Simulation summary

ClMgO [C2/m] / RPA@r2SCAN / heat of formation -2.0 eV per atom
LaIrGa5 [P4/mmm] / GAM / heat of formation -0.6 eV per atom
I3La [Cmcm] / r2SCAN+D3(BJ) / heat of formation -2.1 eV per atom; vs observed: formation enthalpy = -699 kJ/mol, or -1.81 eV/atom (298 K)
Ag2K2Se4Ti [C222] / MACE-MPA-0 (machine-learned potential) / heat of formation -0.9 eV per atom
ordered Hg0.6Zn0.4S [Imm2] / PET-MAD-S 1.6 (machine-learned potential) / heat of formation -0.5 eV per atom
NaRbS [P-6m2] / SCAN+rVV10 / heat of formation -1.2 eV per atom
Al5As4In2Sb3 [R3m] / LDA / heat of formation -0.3 eV per atom
Cd2MgS2Se [Imm2] / r2SCAN / heat of formation -1.1 eV per atom
AgCl5FSnTl [P1] / r2SCAN / heat of formation -1.3 eV per atom
Au2CaGeSe2Te2 [C2] / r2SCAN (remark: doubtful: the cells may differ in a second way, such as a distortion that only some of them made, so their differences needn't come from the stated change) / heat of formation -0.6 eV per atom
TaNiSi4 [R-3m] / r2SCAN+rVV10 / heat of formation -0.2 eV per atom
Mo7Ta [Cmmm] / PET-OMAD-S (machine-learned potential) / heat of formation -0.1 eV per atom
P2S3 [Pnma] / PET-OMat-S+D3(BJ) (machine-learned potential) / heat of formation -0.1 eV per atom; vs observed: P2S3 (phase not stated): formation enthalpy = -80 kJ/mol
AlMnSi [I4mm] / BEEF-vdW / heat of formation -0.4 eV per atom
MgPt2Ti2 [Immm] / r2SCAN / heat of formation -0.7 eV per atom
BaSrGa2 [P4/mmm] / rSCAN (remark: doubtful: it includes the strain energy of another functional's geometry) / heat of formation -0.4 eV per atom